Computed values

- hydrogen interstitial (H_i) in amorphous InGaZnO4, charge -1, H coordinated by 2 Zn (1.63 Å, 1.68 Å), nearest-neighbour O of H at 2.54 Å: r2SCAN meta-GGA (remark: a learned potential made the glass; this method's wavenumbers just missed their lab check) highest harmonic wavenumber of H 1743 cm⁻¹, q_Bader(H) -0.44 e